1. monoclinic ZrO₂ in P2₁/c, monoclinic, defect pair of Zr-site Ge and Zr-site Ge (Ge(Zr)–Ge(Zr)), charge state +1, total spin 1/2, approximate point group Ci (-1): PBEsol on HSE06 geometries N↑ − N↓ summed over all Ge atoms -0.01 electrons, N↑ − N↓ summed over all O atoms 1.01 electrons, N↑ − N↓ summed over all Zr atoms 0.00 electrons
2. rutile GeO₂ in P4₂/mnm, tetragonal, Ge-site Sc (Sc(Ge)), q = 0, S = 1/2, approximate Cs symmetry: DD-PBE0 on HSE06 geometries N↑ − N↓ summed over all Ge atoms -0.02 electrons, N↑ − N↓ summed over all O atoms 1.03 electrons, N↑ − N↓ summed over all Sc atoms -0.01 electrons
3. diamond-cubic Ge in Fd-3m, N on Ge's site next to a vacancy of Ge, at the measured lattice, charge -2, spin 1/2, about Cs symmetry: r2SCAN on HSE06 geometries (remark: probably depends on the cell's size; sensitive to the k-mesh) N↑ − N↓ summed over all Ge atoms 0.99 electrons, N↑ − N↓ summed over all N atoms 0.01 electrons
4. zinc-blende Si₀.₅Ge₀.₅ in F4̄3m, cubic, Si-site Re (Re(Si)), ordered alloy, +1 charge state, spin 1, nearly tetrahedral (Td) symmetry: DD-PBE0 on HSE06 geometries N↑ − N↓ summed over all Ge atoms 0.05 electrons, N↑ − N↓ summed over all Re atoms 1.66 electrons, N↑ − N↓ summed over all Si atoms 0.30 electrons